We ran PET-OMat-S (machine-learned potential) on the La-Lu-Ga compound LaLu2Ga2 (I4/mmm) and found that its arithmetic mean of the Voigt and Reuss shear moduli is 27.51 GPa, its Hill-averaged Young's modulus is 70.58 GPa, its C11 is 72.10 GPa, its C12 is 42.94 GPa, its C13 is 38.66 GPa and its C33 is 108.9 GPa.

We ran PBEsol+SOC on PtNi2Pb (I-4m2) and found that its density of states within about 0.2 eV of the Fermi energy is 0.821 states/eV per atom.

When ScInGa2N4 (scandium indium gallium nitride) (I-4) (on the lattice of YInGa2N4) is calculated with evGW0@r2SCAN, the computed minimum vertical band gap is 2.715 eV.

When the Mn-Co-Pb compound Mn3Co4Pb (I4/mmm) is calculated with hybrid DFT (HSE06) (remark: doubtful), the enthalpy of formation is -0.03 eV/atom.

When CaMgSe2 (R-3m) is calculated with DFT (PBEsol) (remark: without LO-TO splitting), the maximum zone-center phonon frequency (no LO-TO splitting) is 285 1/cm.

We ran DFT (PBEsol) on Tl2S (P-3m1) (on the lattice of Tl2Se) and found that its density of states within about 0.2 eV of the Fermi energy is 0.027 states/eV per atom.

When Ag2Te2Se (C2/m) is calculated with DFT (r2SCAN) (remark: without LO-TO splitting), the maximum zone-center phonon frequency (no LO-TO splitting) is 188 1/cm.

When InGeS (P4/nmm) is calculated with HSEsol, the computed energy band gap is 0.00 eV.

We ran DFT (r2SCAN) on Li6SbAs (P4/mmm) (1 + 1 superlattice) and found that its average electron effective mass is 0.37 m_0.

When SrLa2O4 (C2/m) is calculated with mTASK, the hole effective mass (harmonic mean over directions) is 2.507 m_0.

When B2 cadmium(II) oxide is calculated with revTPSS, the enthalpy of formation is -0.73 eV/atom. In the lab, CdO (monteponite, Fm-3m) shows a formation enthalpy of -61.7 kcal/mol (298 K).

When the Co-Au-Cu compound CoAuCu (P3m1) (+3% biaxial strain in the (11-20) plane) is calculated with MACE-MPA-0 (machine-learned potential), the mean atomic volume is 14.6 Å³ per atom.

When F (R-3m) (at 1 GPa) is calculated with DFT (r2SCAN) (remark: doubtful: the result may owe much to the strain of another method's geometry), the computed energy band gap is 3.27 eV.

When ZrTiZn4 (F-43m) (+2.25% biaxial strain in the (001) plane, other dimensions held) is calculated with DFT (r2SCAN), the lowest zone-centre optic mode frequency (negative when imaginary) is 101.2 1/cm.

When BiCuO2 (bismuth copper oxide) (P6_3/mmc) is calculated with DFT (r2SCAN), the hole effective mass (harmonic mean over directions) is 1.514 m_0.

When MoNi (Pmma) (+4.5% shear strain between [001] and [100]) is calculated with hybrid DFT (HSE06), the lowest zone-centre optic mode frequency (negative when imaginary) is 48.31 1/cm.

We ran DFT-LDA on rock-salt lanthanum arsenide and found that its computed energy band gap is 0.00 eV.

When I4BrF3 (Imm2) is calculated with rVV10, the polycrystalline longitudinal sound velocity is 2.063 km/s, the transverse elastic wave velocity in the polycrystal is 0.997 km/s and the Debye temperature (elastic) is 107.7 K.

We ran DFT (r2SCAN) on the Mg-Zn-Al compound Mg2Zn3Al (R-3m) and found that its density of states within about 0.2 eV of the Fermi energy is 0.303 states/eV per atom, its direction-averaged Drude plasma frequency is 6.823 eV, its basal-plane Drude plasma energy ħω_p is 6.778 eV, its c-axis unscreened plasma energy is 6.911 eV, its direction-averaged ρλ is 10.88 10⁻¹⁶ Ω m² and its basal-plane ρλ is 11.23 10⁻¹⁶ Ω m².

We ran DFT (r2SCAN) on In5As3SO2 (Pmm2) (-1.6% uniaxial strain along [100]) and found that its elastic strain energy is 1.727 meV atom⁻¹ and its uniaxial stress (tension positive) is -1.329 GPa.

We ran HSE12 on the Ta-Rh-Pd-Ag compound TaRhPdAg (Pmmm) and found that its lowest zone-centre optic mode frequency (negative when imaginary) is 75.11 1/cm.

When SrZn2O3 (Immm) is calculated with MACE-MPA-0 (machine-learned potential), the arithmetic mean of the Voigt and Reuss shear moduli is 56.24 GPa, the Hill-averaged Young's modulus is 145.8 GPa, the Poisson's ratio from the Hill-averaged bulk and shear moduli is 0.296, the polycrystalline longitudinal sound velocity is 5.816 km/s, the transverse elastic wave velocity in the polycrystal is 3.132 km/s and the Debye temperature (elastic) is 444.3 K.

When CaLaSi2 (calcium lanthanum silicide) (Cmcm) is calculated with hybrid DFT (HSE06), the lowest zone-centre optic mode frequency (negative when imaginary) is 106.3 1/cm.

We ran PET-MAD-S 1.6 (machine-learned potential) on the Y-Pd-Au-Ag compound YPdAuAg (I-4m2) and found that its C44 is 49.41 GPa, its Poisson's ratio from the Hill-averaged bulk and shear moduli is 0.369, its polycrystalline longitudinal sound velocity is 3.553 km/s, its transverse elastic wave velocity in the polycrystal is 1.621 km/s and its Debye temperature (elastic) is 203.8 K.

We ran hybrid DFT (HSE06) on InBSb2 (P-4m2) (+2% uniaxial strain along [100], other dimensions held) and found that its elastic strain energy is 3.581 meV atom⁻¹ and its uniaxial stress (tension positive) is 2.197 GPa.

We ran DFT (r2SCAN) on In2CuGa3O6 (indium copper gallium oxide) (C2/m) (-3% biaxial strain in the (001) plane) and found that its first-shell O bond distance (max.) is 2.223 Å and its out-of-plane strain ε_⊥ for the (001) orientation is 1.093 %.

When LiAlI4 (lithium tetraiodoaluminate) (I-4) (-1% biaxial strain in the (100) plane) is calculated with Hartree-Fock+SOC, the computed energy band gap is 10.53 eV.

When WPt2Cu (Pmmm) is calculated with hybrid DFT (HSE06) (remark: without LO-TO splitting), the maximum zone-center phonon frequency (no LO-TO splitting) is 201 1/cm.

When Ba2Y2Ag2S4TeSe (Amm2) is calculated with TASK, the computed energy band gap is 2.13 eV.

When the Ni-Mn compound NiMn (R-3m) is calculated with hybrid DFT (HSE06), the computed energy band gap is 0.00 eV. Experimentally, NiMn (L1_0, P4/mmm) has a band gap of 0 eV (a metal, no gap).

When HgP2 (mercury phosphide) (Pna2_1) (+1.5% uniaxial strain along [001]) is calculated with DFT (r2SCAN), the lowest zone-centre optic mode frequency (negative when imaginary) is 41.31 1/cm, the orientationally averaged electronic relative permittivity ε_r,∞ is 11.66 and the directionally averaged long-wavelength refractive index is 3.414.

We ran PET-OMAD-S (machine-learned potential) on Cs2BaMg2S4 (cesium barium magnesium sulfide) (C2/m) and found that its arithmetic mean of the Voigt and Reuss shear moduli is 12.37 GPa, its Hill-averaged Young's modulus is 30.95 GPa, its Poisson's ratio from the Hill-averaged bulk and shear moduli is 0.252, its polycrystalline longitudinal sound velocity is 3.268 km/s, its transverse elastic wave velocity in the polycrystal is 1.883 km/s and its Debye temperature (elastic) is 198.8 K.